Formula	Symmetry	experiment	Theory	Result
hexagonal Rb3Sb	P63/mmc	Rb3Sb (cubic): density 3.64 g/cm³ (X-ray density)	r2SCAN+rVV10	shear modulus μ 6.0 GPa; Young's modulus 15.4 GPa; transverse contraction ratio 0.29; mass density 3.28 g/cc; bulk modulus of elasticity 12.0 GPa; A^U 0.90
Sc3AgO	Cmcm	-	r2SCAN meta-GGA	heat of formation -1.40 eV per atom
Sc2RhSn	P4/mmm	-	r2SCAN meta-GGA	hyperbolic spectral bandwidth Δ(ħω) 0.00 eV; mean interband ε″ (800–2500 nm) 28
BaTi8O16	C2/c	-	r2SCAN+U	electron effective mass m* 8.00 m0